DFT results

Calculations on a Hf atom (bonded to 5 O at 1.99 to 2.39 Å and 1 Ti at 2.96 Å; 2.7 Å into the monoclinic HfO2(001) from the electrode's outer plane) in a stack of monoclinic HfO2(001) sandwiched between TiN(111) electrodes with LAK ΔSCF on r2SCAN geometries (remark: atoms' shifts narrowly missed their lab check; one small model of the interface; a final state screened by an electron from the metal, up to 1 eV under the poorly screened one; the oxide's binding energies are probably too high) yield an EB^F(Hf 4f, solid) − EB^V(Hf 4f, HfF4 gas) of -8.73 eV.